- amorphous SiO2 between Ru(0001) electrodes with 1.1 more O per nm², Si atom (bonded to 3 O at 1.65 to 1.67 Å and 1 N at 1.65 Å; bonded to the added N; 5.4 Å into the amorphous SiO2 from the electrode's outer plane) at N on O's site (4.4 Å into the amorphous SiO2 from the electrode's outer plane) in a stack: PBEsol ΔSCF on r2SCAN geometries (remark: atoms' shifts narrowly missed their lab check; one small model of the interface; the oxide's binding energies are probably too high) Si 2p XPS peak position in binding energy (E_F = 0, calibrated to one measured peak) 101.01 eV
- MgO [Fm-3m], Ga on Mg's site next to a vacancy of Mg, charge -1, atom: O with 5 Mg at 1.98 to 2.05 Å, 2.2 Å from the defect: r2SCAN ΔSCF (remark: such values missed their lab check) O 1s BE shift vs. pristine crystal -1.14 eV, initial-state term of ΔE_B(O 1s) (defective minus perfect crystal) -1.22 eV, screening contribution to the O 1s binding-energy shift with respect to the pristine crystal 0.08 eV
- ZrHfO4 [Pc], substitutional Y impurity at the Zr site, overall spin moment 2 μB when the defect charge is +1, 1 μB when it is 0: HISS (remark: the same atoms are lower as another defect) ΔQ (+1/0) 3.01 amu^½ Å, max. atomic displacement, +1/0 0.18 Å
- C dangling bond with three Si back-bonds and added NH2 near the SiO2 interface on the polar faces of 4H-SiC, in the 4H-SiC, 1.0 Å away from interface 2 with SiO2, C face (000-1): r²SCAN (remark: one site in one model; shallow levels aren't counted; a lower structure may be missing; its depth differs with its charge) favored charge state with the Fermi energy at the 4H-SiC VBM 1 e, equilibrium defect charge with E_F aligned to the bottom of the conduction band of 4H-SiC 0.00 e
- Se vacancy with added F near the interface of h-BN on monolayer WSe2, 1.6 Å from interface 1 in monolayer WSe2: HSE06+D3(BJ) (remark: one site in one model; includes a wider rearrangement of the stack; not checked against measurements) passivation reaction energy (negative = exothermic) with F2 molecules as the reservoir, E_F at mid-gap of monolayer WSe2 -3.34 eV, passivation reaction energy (negative if exothermic) from HF, releasing 1/2 H2 (Fermi level at mid-gap of monolayer WSe2) -0.44 eV
- low-density a-InGaZnO4 (ρ = 5.24 g/cm³), In atom (bonded to 5 O; to 6 O without the defect; 2.06 Å from the defect) at an O vacancy with one H 2.5 Å away (charge -1; as H on metal; the missing O was bonded to 2 In and 2 Zn; the metals nearest to the vacant site are In at 1.7 Å, Zn at 1.8 Å, In at 2.1 Å, Zn at 2.3 Å and Ga at 3.4 Å): HSE06 on r2SCAN geometries (remark: such values missed their lab check, which had only other elements; a learned potential made the glass; it may ionize in a larger cell; metals trap two of the electrons, and in HSE06 such forms are almost never as stable as charge +1) indium-115 quadrupolar coupling C_Q -233 MHz
- product complex of the gas-phase protolysis Mo(CH2CHCH2)Cp(CO)2 + HBr → MoCpBr(CO)2 + CH3CHCH2, singlet state: ωB97M-V//ωB97X-D3(BJ) (remark: not checked against measurements) H_rel (298 K, separated reactants as zero) -87.9 kJ/mol
- hydroxylated hexagonal La2O3(0001) surface at a coverage of 10.0 OH nm⁻², B atom (in B2H6; bonded to 4 H) of reacted B2H6 (rearranged), adsorbed at an areal density of 0.83/nm²: r2SCAN on r2SCAN+rVV10 geometries (remark: one of several forms of this termination; the surface is metastable, as it has a lower form; other products may be lower; a little less sure, as it converged slowly) q_Bader(B) with the core hole (hole charge included) -0.03 e, number of electrons gained by the adsorbate on core-hole formation from Bader analysis, which overestimates the charge transfer 0.20
- monoclinic HfO2, substitutional Si impurity at the Hf site adjacent to a substitutional Ta impurity at the Hf site, charge -1, atom: O with 1 Ta at 2.02 Å and 2 Hf at 2.10 to 2.12 Å, 2.0 Å from the defect: r2SCAN ΔSCF (remark: such values missed their lab check) ΔE_B(O 1s) relative to the same site in the perfect lattice -0.65 eV, O 1s core-level binding energy shift relative to the average over O sites in the perfect crystal -0.40 eV, O 1s BE shift due to initial-state effects, relative to the same lattice site in the pristine bulk -0.40 eV, final-state relaxation contribution to the O 1s BE shift from the perfect-lattice value at the same site -0.25 eV
- antipolar orthorhombic (Pbca) ZrO2 with La on 6.25% of the cation sites and W on 3.12% of the cation sites, stress-free, one quasi-random Zr29La2WO64 cell: r2SCAN+rVV10 (remark: not checked against measurements) calculated band-gap energy (counting any defect levels) 3.0 eV
- amorphous InGaZnO_x (In/Ga/Zn molar ratio 5/1/6), O atom (bonded to 1 In and 3 Zn; 3.32 Å from the defect) at an O vacancy (charge 0; the missing O was bonded to 4 Zn; nearest metals Zn at 1.6 Å, Zn at 1.6 Å, Zn at 1.7 Å, Zn at 2.1 Å and Ga at 3.5 Å): HSE06 on r2SCAN geometries (remark: such values missed their lab check; a learned potential made the glass) C_Q(¹⁷O) 2.33 MHz
- rutile GeO2 [P42/mnm], substitutional Si impurity at the Ge site adjacent to a vacant O site, charge +1, spin 1/2, about C2v symmetry, nucleus: Ge with 5 O at 1.83 to 1.90 Å, with the most spin, mean of 2 alike: DD-PBE0 on HSE06 geometries (remark: this charge is never the stable one; the isotropic part lacks core polarization) a_iso(⁷³Ge) -212 MHz, ⁷³Ge anisotropic hf coupling A_aniso (A∥ = A_iso + 2A_aniso) -7.14 MHz